Relaxed structures from a DFT study of interstitial H near the interface of amorphous Al2O3 on ZnO(11-20)

They can include metastable forms and reference structures, such as a clean host or a free molecule. Learned potentials proposed many of the starting structures, and made any amorphous part.

A periodic cell (Al50HO139Zn64, charge -1), relaxed in r2SCAN:
254
Lattice="11.2082 0 0 0 10.4233 0 0 0 24.4161" pbc="T T T"
Zn 7.607 2.734 0.27
O 3.963 7.201 0.495
O 9.641 1.783 0.55
Zn 3.846 5.199 0.638
Zn 9.585 10.244 0.598
O 7.575 4.648 0.672
O 7.6 10.089 0.653
O 3.797 2.123 0.833
Zn 1.873 2.652 0.781
O 1.88 4.662 0.79
O 9.499 7.331 0.824
Zn 2.042 7.972 0.825
O 2.013 9.872 0.769
Zn 9.322 5.303 0.907
Zn 7.667 7.993 0.889
Zn 3.755 0.123 0.962
O 6.731 2.125 2.167
Zn 10.343 2.553 2.235
Zn 6.656 5.217 2.242
Zn 1.051 0.012 2.346
O 10.409 4.551 2.33
O 4.743 4.679 2.289
Zn 4.844 7.833 2.278
O 4.892 9.823 2.337
O 10.403 9.803 2.333
Zn 6.738 0.18 2.353
O 1.031 1.996 2.359
Zn 4.891 2.716 2.409
O 1.14 7.205 2.417
O 6.69 7.215 2.362
Zn 10.496 7.85 2.442
Zn 1.029 5.252 2.508
O 3.901 1.972 3.924
O 9.464 1.972 3.882
Zn 7.609 2.641 3.853
O 7.582 4.611 3.905
O 3.911 7.222 3.9
O 7.616 9.796 3.912
Zn 2.026 2.579 3.963
O 2.032 4.556 4.003
Zn 3.877 5.245 3.963
Zn 9.454 5.181 3.971
O 9.487 7.16 3.971
Zn 7.621 7.813 3.988
Zn 2.05 7.851 4.035
O 2.034 9.818 3.962
Zn 3.911 10.414 3.979
Zn 9.481 10.422 3.96
O 6.689 1.952 5.472
Zn 10.413 2.559 5.507
Zn 6.677 5.19 5.539
O 1.07 1.938 5.551
Zn 4.826 2.583 5.559
O 10.42 4.537 5.554
O 4.809 4.563 5.554
Zn 1.072 5.174 5.613
O 1.087 7.151 5.599
O 6.686 7.165 5.588
Zn 4.825 7.794 5.567
Zn 10.424 7.776 5.59
O 4.831 9.768 5.584
O 10.419 9.753 5.564
Zn 1.077 10.388 5.586
Zn 6.7 10.398 5.555
O 9.482 1.898 7.119
Zn 7.623 2.542 7.096
Zn 2.022 2.55 7.149
O 7.617 4.519 7.142
O 3.886 1.924 7.159
O 2.021 4.524 7.206
Zn 9.486 5.136 7.179
Zn 3.88 5.166 7.18
O 3.895 7.145 7.191
O 9.485 7.114 7.192
Zn 2.023 7.761 7.215
Zn 7.623 7.759 7.207
O 2.016 9.735 7.194
O 7.62 9.734 7.173
Zn 9.492 10.346 7.201
Zn 3.884 10.37 7.201
O 6.689 1.888 8.721
Zn 10.431 2.499 8.713
Zn 6.662 5.157 8.723
O 1.092 1.896 8.772
Zn 4.835 2.545 8.755
O 4.801 4.524 8.813
O 10.431 4.473 8.792
Zn 1.083 5.123 8.817
O 6.687 7.13 8.85
Zn 10.437 7.719 8.783
Zn 4.825 7.771 8.801
O 10.409 9.694 8.85
Zn 1.067 10.341 8.798
Zn 6.677 10.336 8.778
O 1.1 7.102 8.851
O 4.798 9.745 8.851
O 9.479 1.819 10.327
Zn 2.087 2.545 10.301
Zn 7.645 2.556 10.261
O 7.584 4.526 10.341
O 3.945 1.923 10.407
Zn 9.478 5.035 10.398
Zn 3.894 5.163 10.419
O 9.485 7.024 10.394
Zn 2.092 7.741 10.394
O 1.965 9.701 10.433
O 7.611 9.656 10.415
Zn 3.833 10.359 10.447
O 2.021 4.524 10.457
O 3.97 7.147 10.488
Zn 7.629 7.685 10.454
Zn 9.478 10.266 10.475
O 1.172 1.755 11.931
Zn 10.515 2.372 11.862
O 6.742 1.894 11.952
Zn 4.838 2.549 12.042
O 10.454 4.335 12.021
Zn 6.772 5.175 12.02
Zn 10.426 7.575 11.958
Zn 6.693 10.305 11.971
O 4.865 4.579 12.107
Zn 1.081 5.094 12.115
O 1.145 7.13 12.14
Zn 4.891 7.754 12.123
O 4.828 9.767 12.123
Zn 0.994 10.187 12.097
O 10.26 9.529 12.25
O 6.826 7.186 12.349
O 7.985 4.185 13.144
O 2.463 9.412 13.239
O 3.598 1.634 13.333
O 9.309 1.569 13.312
Al 7.753 2.479 13.306
O 2.41 4.153 13.325
Al 2.017 2.402 13.377
O 9.331 6.563 13.41
O 3.669 6.823 13.433
Al 2.131 7.723 13.516
Al 9.664 4.763 13.627
Al 3.938 5.045 13.612
O 7.662 9.586 13.604
Al 3.911 10.352 13.623
Al 7.903 7.693 13.758
Al 9.519 10.03 13.936
O 0.579 2.787 14.309
O 0.168 5.478 14.266
O 11.135 0.22 14.515
O 6.758 1.933 14.648
O 4.93 4.179 14.805
O 5.171 10.024 14.817
Al 10.348 1.891 14.858
Al 10.728 7.029 14.899
O 9.495 8.408 14.881
O 1.058 8.03 14.952
Al 6.999 0.196 15.11
O 9.519 3.629 15.072
Al 1.279 4.294 15.176
O 7.262 7.247 15.345
O 8.789 0.387 15.514
O 2.766 5.448 15.498
Al 1.008 9.787 15.609
O 2.526 0.218 15.689
Al 6.14 3.076 15.867
O 2.381 3.012 16.015
Al 3.8 4.024 16.204
O 6.872 4.732 16.378
Al 6.176 6.405 16.544
O 4.685 7.747 16.465
Al 8.673 7.669 16.494
Al 4.95 9.544 16.52
O 10.16 6.655 16.563
O 10.436 1.888 16.673
O 4.646 2.516 16.731
Al 10.135 3.619 16.735
O 0.403 4.56 16.725
Al 3.336 6.592 16.686
Al 3.087 1.513 16.813
O 6.55 10.298 16.807
Al 9.631 0.272 17.126
O 0.082 9.79 17.187
O 7.15 2.431 17.328
O 4.586 5.377 17.27
O 8.89 8.982 17.641
O 1.925 6.905 17.684
O 4.03 10.383 17.742
O 7.238 7.079 17.826
Al 7.473 4.065 17.87
Al 0.23 6.012 17.858
O 9.193 4.31 18.066
Al 7.02 0.91 18.288
O 2.319 1.633 18.515
O 8.786 0.813 18.641
Al 0.153 9.086 18.82
H 5.019 7.564 18.927
Al 7.718 8.45 18.872
O 2.913 4.338 18.98
O 10.83 7.384 19.038
Al 1.456 3.158 19.15
Al 4.588 4.965 19.117
Al 3.053 0.144 19.173
O 6.323 4.326 19.189
O 0.392 4.786 19.192
O 4.293 7.001 19.21
Al 2.569 7.503 19.232
O 1.948 9.153 19.247
O 6.505 9.674 19.203
O 11.003 2.442 19.45
Al 10.043 4.004 19.684
O 6.331 1.66 20.019
Al 9.781 1.328 20.088
O 10.61 10.011 20.12
O 8.707 2.884 20.267
O 8.253 7.858 20.45
Al 7.026 3.257 20.517
O 2.058 6.573 20.534
Al 5.863 0.06 20.613
Al 9.9 7.063 20.564
O 4.059 10.346 20.668
O 9.599 5.33 20.84
O 1.843 3.151 20.933
Al 2.527 4.824 20.857
O 4.336 4.793 20.906
O 11.099 7.762 21.733
O 7.001 4.503 21.798
O 10.146 1.159 21.94
O 6.76 9.732 21.929
Al 10.955 9.929 21.926
O 1.463 0.195 22
O 5.556 6.92 22.149
Al 7.191 7.872 22.144
Al 1.722 1.992 22.211
Al 5.426 5.154 22.212
Al 1.652 7.161 22.182
Al 3.215 10.154 22.337
Al 8.773 5.013 22.45
O 2.007 5.347 22.518
O 3.016 8.311 22.472
O 3.39 1.622 22.692
O 8.564 6.863 22.742
O 8.891 3.375 23.057
Al 10.157 2.269 23.338
Al 4.643 7.968 23.419
O 10.203 9.287 23.432
O 0.715 2.695 23.498
Al 10.246 7.444 23.549
O 6.186 1.607 23.645
O 4.738 4.211 23.56
O 10.377 5.405 23.566
O 4.567 9.846 23.585
Al 4.621 2.434 23.692
Al 6.417 10.201 23.684
Al 0.905 5.229 23.845
O 6.448 8.284 23.848
O 0.907 7.104 23.913

A periodic cell (Al50HO139Zn64, charge +1), relaxed in r2SCAN:
254
Lattice="11.2082 0 0 0 10.4233 0 0 0 24.4161" pbc="T T T"
Zn 7.616 2.709 0.256
O 3.978 7.176 0.503
O 9.645 1.747 0.564
Zn 3.857 5.17 0.642
Zn 9.585 10.208 0.6
O 7.594 4.595 0.74
O 7.596 10.025 0.673
O 3.804 2.102 0.847
Zn 1.876 2.619 0.786
O 1.892 4.637 0.81
O 9.508 7.295 0.834
Zn 2.047 7.943 0.827
O 2.033 9.837 0.829
Zn 9.344 5.26 0.89
Zn 7.667 7.925 0.869
Zn 3.775 0.1 0.956
O 6.722 2.086 2.215
Zn 10.339 2.531 2.235
O 4.742 4.662 2.317
Zn 6.655 5.194 2.269
Zn 4.844 7.814 2.274
Zn 6.739 0.143 2.357
O 1.032 1.981 2.382
Zn 4.891 2.694 2.416
O 10.414 4.53 2.356
O 1.141 7.185 2.438
O 6.69 7.194 2.38
Zn 10.496 7.827 2.437
O 4.886 9.802 2.369
O 10.4 9.783 2.358
Zn 1.047 10.419 2.365
Zn 1.034 5.23 2.508
O 9.466 1.966 3.906
Zn 7.609 2.63 3.866
O 7.583 4.6 3.946
O 3.914 7.218 3.922
O 7.613 9.788 3.948
O 3.897 1.969 3.954
Zn 2.023 2.576 3.969
O 2.03 4.555 4.028
Zn 3.874 5.24 3.973
Zn 9.452 5.174 3.97
O 9.488 7.155 3.991
Zn 2.05 7.848 4.036
Zn 7.621 7.806 3.991
O 2.03 9.813 4
Zn 3.907 10.409 3.989
Zn 9.477 10.415 3.966
O 6.687 1.958 5.507
Zn 10.412 2.57 5.514
O 1.069 1.949 5.574
Zn 4.826 2.591 5.573
O 10.415 4.547 5.575
O 4.804 4.573 5.581
Zn 1.065 5.185 5.618
Zn 6.672 5.199 5.556
O 1.087 7.162 5.62
O 6.685 7.175 5.611
Zn 4.825 7.805 5.574
Zn 10.423 7.786 5.593
O 4.822 9.779 5.616
O 10.412 9.763 5.591
Zn 1.07 10.399 5.602
Zn 6.691 10.405 5.572
O 9.483 1.917 7.136
Zn 7.623 2.559 7.117
O 3.887 1.943 7.183
Zn 2.024 2.57 7.162
O 2.015 4.544 7.217
O 7.611 4.537 7.165
Zn 3.874 5.184 7.198
Zn 9.478 5.155 7.189
O 9.484 7.134 7.204
O 3.896 7.165 7.209
Zn 2.024 7.781 7.225
Zn 7.622 7.777 7.222
O 2.011 9.753 7.215
O 7.61 9.752 7.203
Zn 3.878 10.388 7.231
Zn 9.48 10.366 7.216
O 6.691 1.907 8.739
Zn 10.431 2.519 8.731
Zn 6.655 5.175 8.745
O 1.092 1.918 8.78
Zn 4.836 2.561 8.783
O 4.796 4.543 8.825
O 10.423 4.494 8.799
Zn 1.075 5.14 8.829
Zn 10.436 7.741 8.795
Zn 4.822 7.794 8.823
Zn 1.063 10.364 8.819
Zn 6.665 10.355 8.811
O 1.098 7.121 8.854
O 6.685 7.149 8.862
O 10.402 9.715 8.859
O 4.786 9.767 8.883
O 9.48 1.83 10.328
Zn 2.094 2.554 10.322
Zn 7.644 2.568 10.292
O 7.581 4.539 10.346
O 3.948 1.934 10.419
O 2.024 4.535 10.443
Zn 9.471 5.048 10.418
O 9.48 7.039 10.383
Zn 2.094 7.754 10.407
O 1.964 9.71 10.429
O 7.597 9.668 10.434
Zn 3.897 5.171 10.451
O 3.969 7.158 10.491
Zn 7.623 7.695 10.48
Zn 9.465 10.277 10.495
Zn 3.834 10.367 10.521
O 1.175 1.75 11.921
Zn 10.52 2.371 11.882
O 6.743 1.887 11.955
O 10.459 4.335 12.004
Zn 10.414 7.555 11.977
Zn 6.672 10.295 12.017
Zn 4.841 2.536 12.084
O 4.87 4.573 12.108
Zn 1.085 5.084 12.125
Zn 6.769 5.169 12.054
O 1.139 7.12 12.116
Zn 0.997 10.186 12.12
Zn 4.879 7.781 12.156
O 10.269 9.52 12.22
O 4.812 9.775 12.175
O 6.817 7.185 12.332
O 7.998 4.163 13.126
O 2.463 9.383 13.202
O 3.598 1.625 13.33
O 9.32 1.552 13.294
Al 7.764 2.461 13.314
O 2.416 4.136 13.29
Al 2.019 2.391 13.382
O 9.309 6.541 13.356
O 3.67 6.807 13.411
Al 2.135 7.701 13.496
Al 9.668 4.756 13.625
Al 3.935 5.03 13.631
O 7.689 9.566 13.6
Al 7.913 7.674 13.761
Al 3.848 10.357 13.761
Al 9.543 10.003 13.93
O 0.176 5.477 14.247
O 0.568 2.784 14.284
O 11.172 0.202 14.477
O 6.779 1.91 14.653
O 4.947 4.149 14.794
O 5.206 9.998 14.842
Al 10.349 1.869 14.854
Al 10.775 7.021 14.928
O 9.536 8.377 14.856
O 1.104 8.011 14.955
Al 7.031 0.178 15.12
O 9.524 3.617 15.067
Al 1.289 4.273 15.164
O 7.287 7.23 15.343
O 2.793 5.422 15.449
O 8.836 0.374 15.499
O 2.594 0.212 15.555
Al 1.048 9.778 15.581
Al 6.165 3.058 15.877
O 2.406 2.979 15.969
Al 3.82 3.996 16.201
O 6.874 4.719 16.385
Al 8.699 7.635 16.515
O 4.727 7.708 16.452
Al 5.028 9.491 16.548
Al 6.202 6.402 16.572
Al 3.367 6.571 16.635
O 10.202 6.641 16.571
O 10.474 1.871 16.659
O 4.667 2.495 16.729
Al 10.159 3.601 16.732
O 0.43 4.545 16.709
Al 3.128 1.477 16.785
O 6.61 10.272 16.818
Al 9.675 0.252 17.128
O 0.15 9.78 17.171
O 7.178 2.418 17.329
O 4.576 5.359 17.278
O 8.941 8.972 17.639
O 1.998 6.86 17.685
O 4.028 10.353 17.684
O 7.334 7.052 17.805
Al 7.497 4.057 17.872
Al 0.275 5.984 17.864
O 9.22 4.288 18.064
Al 7.072 0.9 18.298
O 2.341 1.588 18.485
O 8.835 0.81 18.637
Al 0.211 9.064 18.814
Al 7.742 8.435 18.866
O 2.937 4.281 18.994
O 10.88 7.364 19.031
Al 3.091 0.104 19.149
Al 4.604 4.93 19.119
Al 1.486 3.111 19.152
O 6.349 4.312 19.193
O 0.426 4.754 19.185
Al 2.634 7.44 19.237
O 2.007 9.099 19.242
O 6.565 9.689 19.206
O 4.384 6.922 19.318
O 11.032 2.414 19.445
Al 10.075 3.98 19.679
O 6.363 1.654 20.03
Al 9.818 1.305 20.091
O 10.659 9.987 20.117
H 4.715 7.099 20.222
O 8.744 2.869 20.286
O 8.283 7.839 20.45
Al 7.059 3.245 20.515
O 2.063 6.537 20.542
Al 9.937 7.045 20.545
Al 5.901 0.051 20.612
O 4.093 10.322 20.657
O 9.636 5.315 20.837
O 1.852 3.112 20.945
O 4.355 4.739 20.924
Al 2.542 4.782 20.862
O 11.113 7.741 21.743
O 7.03 4.486 21.808
O 10.171 1.128 21.949
O 6.777 9.709 21.94
Al 10.979 9.894 21.929
O 1.487 0.159 22.021
O 5.548 6.912 22.068
Al 7.223 7.851 22.119
Al 1.738 1.956 22.223
Al 5.45 5.12 22.215
Al 1.666 7.132 22.182
Al 3.243 10.131 22.32
Al 8.802 4.989 22.431
O 2.039 5.318 22.533
O 3.043 8.28 22.463
O 3.412 1.594 22.703
O 8.572 6.83 22.755
O 8.913 3.363 23.088
Al 10.171 2.236 23.347
Al 4.65 7.941 23.412
O 10.218 9.258 23.446
O 0.732 2.657 23.52
Al 10.259 7.415 23.548
O 4.776 4.193 23.586
O 10.401 5.383 23.573
O 4.579 9.815 23.599
O 6.2 1.573 23.685
Al 4.637 2.411 23.703
Al 6.428 10.162 23.689
Al 0.929 5.203 23.85
O 6.449 8.22 23.831
O 0.927 7.079 23.921

A periodic cell (Al50HO139Zn64, charge +1), relaxed in r2SCAN:
254
Lattice="11.2082 0 0 0 10.4233 0 0 0 24.4161" pbc="T T T"
Zn 7.571 2.698 0.265
O 3.953 7.16 0.511
O 9.68 1.739 0.583
Zn 3.845 5.155 0.616
Zn 9.579 10.202 0.603
O 7.569 4.593 0.729
O 7.588 10.04 0.653
O 3.792 2.082 0.834
Zn 1.872 2.608 0.798
O 1.884 4.611 0.79
O 9.491 7.27 0.845
Zn 2.011 7.913 0.805
O 2.007 9.812 0.825
Zn 3.751 0.074 0.941
Zn 9.324 5.24 0.918
Zn 7.659 7.928 0.868
O 6.723 2.082 2.204
Zn 6.733 0.133 2.345
Zn 10.346 2.522 2.257
O 4.732 4.649 2.294
Zn 6.644 5.198 2.267
Zn 4.832 7.806 2.267
O 1.039 1.964 2.393
Zn 4.883 2.682 2.401
O 10.413 4.519 2.368
O 1.132 7.177 2.445
O 6.683 7.196 2.382
Zn 10.487 7.814 2.442
O 4.878 9.797 2.353
O 10.39 9.77 2.363
Zn 1.04 10.4 2.371
Zn 1.038 5.224 2.49
O 9.47 1.962 3.926
Zn 7.611 2.627 3.861
O 7.583 4.597 3.937
O 3.914 7.211 3.922
O 7.609 9.789 3.94
O 3.904 1.966 3.95
Zn 2.027 2.57 3.984
O 2.028 4.55 4.022
Zn 3.874 5.232 3.959
Zn 9.455 5.17 3.984
O 9.485 7.151 4.003
Zn 2.049 7.84 4.038
Zn 7.619 7.805 3.991
O 2.03 9.807 4.005
Zn 3.907 10.404 3.981
Zn 9.477 10.409 3.974
O 6.698 1.961 5.51
Zn 10.423 2.568 5.534
O 1.084 1.951 5.599
Zn 4.833 2.591 5.57
O 10.423 4.546 5.583
O 4.809 4.573 5.571
Zn 1.077 5.181 5.624
Zn 6.678 5.198 5.553
O 1.095 7.16 5.63
O 6.69 7.175 5.615
Zn 4.828 7.802 5.571
Zn 10.431 7.785 5.6
O 4.827 9.778 5.606
O 10.418 9.764 5.597
Zn 1.078 10.399 5.612
Zn 6.696 10.406 5.569
Zn 7.641 2.562 7.119
O 3.903 1.946 7.185
O 9.504 1.923 7.165
Zn 2.036 2.57 7.2
O 2.026 4.546 7.228
O 7.625 4.541 7.158
Zn 3.884 5.184 7.193
Zn 9.494 5.159 7.202
O 9.496 7.138 7.216
O 3.904 7.165 7.209
Zn 2.031 7.781 7.238
Zn 7.633 7.78 7.222
O 2.019 9.756 7.227
O 7.622 9.756 7.195
Zn 3.888 10.39 7.222
Zn 9.494 10.37 7.227
Zn 6.674 5.18 8.74
O 1.122 1.931 8.835
O 6.718 1.917 8.751
Zn 10.459 2.526 8.761
Zn 4.856 2.566 8.784
O 4.813 4.549 8.822
O 10.444 4.503 8.809
Zn 10.454 7.749 8.805
Zn 4.834 7.794 8.821
Zn 1.076 10.376 8.833
Zn 6.684 10.365 8.806
Zn 1.1 5.139 8.852
O 1.116 7.124 8.873
O 6.699 7.155 8.866
O 10.417 9.725 8.869
O 4.806 9.768 8.868
Zn 7.692 2.574 10.299
O 7.608 4.546 10.336
O 3.967 1.933 10.414
O 9.537 1.854 10.383
Zn 2.1 2.538 10.425
Zn 9.499 5.061 10.431
Zn 3.905 5.178 10.44
O 9.5 7.053 10.397
Zn 2.097 7.77 10.436
O 7.631 9.684 10.421
O 2.043 4.53 10.472
O 3.976 7.164 10.49
Zn 7.646 7.711 10.477
O 1.967 9.73 10.451
Zn 9.502 10.299 10.515
Zn 3.84 10.372 10.487
O 6.759 1.903 11.95
Zn 10.594 2.394 11.95
O 10.476 4.367 12.024
Zn 6.788 5.188 12.027
Zn 10.443 7.58 11.986
Zn 6.705 10.315 11.993
O 1.253 1.784 12.07
Zn 4.853 2.539 12.068
O 4.888 4.577 12.102
O 1.158 7.126 12.138
O 4.845 9.78 12.133
Zn 1.113 5.084 12.151
Zn 4.882 7.777 12.154
O 10.281 9.542 12.245
Zn 1.024 10.234 12.165
O 6.823 7.196 12.328
O 7.998 4.191 13.121
O 2.5 9.381 13.195
O 9.298 1.576 13.313
Al 7.751 2.491 13.323
O 3.66 1.646 13.355
O 2.425 4.205 13.387
O 9.325 6.58 13.368
O 3.673 6.809 13.422
Al 2.141 7.711 13.534
Al 2.09 2.421 13.643
Al 9.669 4.788 13.636
Al 3.981 5.056 13.612
O 7.676 9.573 13.598
Al 3.901 10.356 13.666
Al 7.911 7.685 13.763
Al 9.522 10.031 13.943
O 0.501 2.881 14.285
O 0.17 5.53 14.284
O 11.136 0.254 14.491
O 6.733 1.927 14.646
Al 10.332 1.92 14.845
O 4.947 4.207 14.83
O 5.185 10.008 14.825
Al 10.752 7.063 14.944
O 1.057 8.068 14.939
O 9.514 8.411 14.899
Al 6.992 0.188 15.114
O 9.474 3.661 15.08
Al 1.292 4.375 15.176
O 7.314 7.195 15.339
O 2.517 0.25 15.549
O 8.776 0.377 15.51
Al 0.992 9.805 15.593
O 2.458 2.941 15.722
O 2.78 5.487 15.672
Al 6.124 3.069 15.879
Al 3.78 4.059 16.203
O 4.779 7.651 16.345
O 6.891 4.685 16.407
Al 6.21 6.371 16.544
Al 8.684 7.639 16.532
Al 4.996 9.438 16.506
O 10.17 6.62 16.579
Al 3.109 1.476 16.736
O 10.424 1.895 16.652
Al 10.131 3.622 16.722
O 0.435 4.497 16.749
O 4.613 2.563 16.798
O 6.577 10.22 16.811
Al 3.421 6.616 16.96
Al 9.621 0.3 17.108
O 0.055 9.812 17.153
O 7.131 2.357 17.305
O 4.649 5.326 17.389
O 3.975 10.307 17.647
O 1.809 6.877 17.694
O 8.973 8.94 17.722
O 7.306 7.051 17.804
Al 7.497 3.973 17.875
Al 0.22 5.958 17.878
O 9.207 4.251 18.094
Al 7.013 0.847 18.287
O 2.284 1.582 18.396
O 8.773 0.798 18.63
O 4.009 7.413 18.797
Al 11.153 9.064 18.779
O 2.884 4.184 18.877
H 4.76 7.994 18.94
Al 7.721 8.393 18.896
Al 4.603 4.554 19.048
Al 2.981 0.083 19.09
Al 1.423 3.055 19.121
O 10.796 7.322 19.076
O 6.351 4.15 19.204
O 0.405 4.723 19.232
Al 2.329 7.585 19.225
O 1.745 9.223 19.244
O 6.471 9.595 19.192
O 10.991 2.359 19.46
Al 10.048 3.936 19.711
O 6.323 1.576 20.031
Al 9.756 1.265 20.116
O 10.481 9.941 20.169
O 8.722 2.81 20.315
O 2.072 6.559 20.529
O 8.219 7.785 20.479
Al 7.046 3.149 20.562
Al 9.87 6.992 20.598
O 3.998 10.286 20.61
Al 5.813 10.404 20.599
Al 2.47 4.795 20.773
O 4.304 4.776 20.797
O 1.865 3.08 20.892
O 9.578 5.256 20.865
O 6.963 4.434 21.801
O 11.074 7.675 21.765
O 6.715 9.671 21.924
O 1.429 0.159 22.025
O 10.153 1.13 21.983
Al 10.926 9.888 21.953
Al 5.377 5.108 22.146
O 5.516 6.873 22.137
Al 7.166 7.809 22.144
Al 1.703 1.962 22.203
Al 1.632 7.088 22.193
Al 3.182 10.104 22.309
Al 8.739 4.952 22.467
O 1.974 5.268 22.468
O 2.98 8.263 22.493
O 3.369 1.57 22.686
O 8.534 6.795 22.77
O 8.837 3.312 23.098
Al 10.147 2.246 23.364
Al 4.615 7.922 23.416
O 0.711 2.739 23.489
O 4.692 4.17 23.509
O 10.197 9.221 23.46
O 10.352 5.324 23.581
Al 10.245 7.369 23.561
O 4.542 9.802 23.575
O 6.165 1.562 23.661
Al 4.597 2.391 23.677
Al 6.396 10.15 23.677
Al 0.889 5.087 23.807
O 0.9 6.997 23.928
O 6.421 8.23 23.852
